First-principles data

| compound | symmetry | case | theory | result | measured |
|---|---|---|---|---|---|
| KSeO2H | No. 11 | - | SevenNet-0 (machine-learned potential) | lowest optical phonon frequency at Γ (imaginary shown as negative) 15.51 cm-1 | - |
| HfScZn2 | No. 225 | on the lattice of HfTiZn2 | r²SCAN | lowest optical phonon frequency at Γ (imaginary shown as negative) 164.0 cm-1; electron-phonon mass enhancement parameter λ 0.290; electron mean free path λ (300 K) 4.475 nm | - |
| Rb2CdF2Cl2 | No. 139 | - | r2SCAN+D3(BJ) | lowest optical phonon frequency at Γ (imaginary shown as negative) 56.58 cm-1; average high-frequency dielectric constant 2.531; direction-averaged n(0) 1.591; extraordinary minus ordinary refractive index 0.050 | - |
| Ga5As4Sb | No. 160 | - | GFN1-xTB (tight binding) | lowest optical phonon frequency at Γ (imaginary shown as negative) 24.93 cm-1 | - |
| Rb2Ag2SeTe | No. 187 | -3% biaxial strain in the (10-10) plane | DFT-LDA | lowest optical phonon frequency at Γ (imaginary shown as negative) 44.47 cm-1 | - |
| Zn4OTe3 | P-43m | +3% biaxial strain in the (001) plane, other dimensions held | r²SCAN | lowest optical phonon frequency at Γ (imaginary shown as negative) 57.30 cm-1 | - |
| LiNO3 | R-3c | - | HSE | lowest optical phonon frequency at Γ (imaginary shown as negative) 119.6 cm-1 | - |
| SbSeCl | No. 12 | - | HSE06+D3 | lowest optical phonon frequency at Γ (imaginary shown as negative) -40.70 cm-1 | - |
| YPd | No. 63 | +1.2% uniaxial strain along [010] | MACE-MPA-0 (machine-learned potential) | lowest optical phonon frequency at Γ (imaginary shown as negative) 86.23 cm-1 | - |
| Hf2AlC MAX phase | P63/mmc | - | GGA-PBEsol | lowest optical phonon frequency at Γ (imaginary shown as negative) 53.12 cm-1 | - |
| Nb2Ru | No. 140 | on the lattice of Nb2Fe | HSE | lowest optical phonon frequency at Γ (imaginary shown as negative) 103.9 cm-1 | - |
| YScInN3 | No. 44 | - | PET-OMat-S (machine-learned potential) | lowest optical phonon frequency at Γ (imaginary shown as negative) 116.1 cm-1 | - |
| hcp Ag | P63/mmc | - | DFT-LDA | lowest optical phonon frequency at Γ (imaginary shown as negative) 71.24 cm-1 | - |
| NaGaSTe | P-3m1 | on the lattice of InGaSTe | r2SCAN+D3(BJ) | lowest optical phonon frequency at Γ (imaginary shown as negative) -51.16 cm-1 | - |
| LaCo2Si | No. 166 | - | HISS | lowest optical phonon frequency at Γ (imaginary shown as negative) 78.02 cm-1 | - |
| Mg2Pd | I4/mcm | - | GGA-PBEsol | lowest optical phonon frequency at Γ (imaginary shown as negative) 109.6 cm-1; phonon contribution to the basal-plane electrical resistivity at room temperature 6.248 μΩ-cm; phonon resistivity ρph parallel to c at room temperature 12.37 μΩ-cm; electron-phonon mass enhancement parameter λ 0.194; electron mean free path λ (300 K) 20.70 nm | - |
| Pb3Sn2S4Se | R3m | - | PET-OMAD-S (machine-learned potential) | lowest optical phonon frequency at Γ (imaginary shown as negative) 32.18 cm-1 | - |
| CuGeAsTe | No. 160 | - | HSE | lowest optical phonon frequency at Γ (imaginary shown as negative) 48.07 cm-1 | - |
| Sc4PSe3 | No. 221 | +2% biaxial strain in the (111) plane | GGA-PBEsol | lowest optical phonon frequency at Γ (imaginary shown as negative) 72.23 cm-1 | - |
| InGeTe2 | No. 166 | +1% uniaxial strain along [1-100], other dimensions held | PET-OMat-S (machine-learned potential) | lowest optical phonon frequency at Γ (imaginary shown as negative) 38.76 cm-1 | - |
| GeZr2S3Se3 | No. 156 | - | rVV10 | lowest optical phonon frequency at Γ (imaginary shown as negative) 21.33 cm-1 | - |
| LaRu2SiAs | No. 107 | +1% biaxial strain in the (001) plane | HSE | lowest optical phonon frequency at Γ (imaginary shown as negative) 117.8 cm-1 | - |
| 4H-silicon carbide | - | -1.5% biaxial strain in the (11-20) plane | r²SCAN | lowest optical phonon frequency at Γ (imaginary shown as negative) 198.8 cm-1; κl,avg (300 K) 478.2 W/(m K); basal-plane (⊥ c) lattice thermal conductivity at room temperature 510.1 W/(m K); lattice thermal conductivity in the c direction at room temperature 414.4 W/(m K); average lattice thermal conductivity of the isotopically pure crystal at room temperature 545.6 W/(m K) | SiC (4H, P63mc): thermal conductivity = 4.9 W/(cm K) (very high purity, lightly n-type), thermal conductivity = 4.8 W/(cm K) (single crystal, 5e+15 carriers per cm³, in the basal plane, 298 K, n-type, steady-state temperature difference); unstrained SiC (4H, P63mc): thermal conductivity = 345 W/(m K) (single crystal, along c, 300 K, semi-insulating) |
| Mo6PtGa | Pm-3 | - | PET-OMat-S (machine-learned potential) | lowest optical phonon frequency at Γ (imaginary shown as negative) 98.79 cm-1 | - |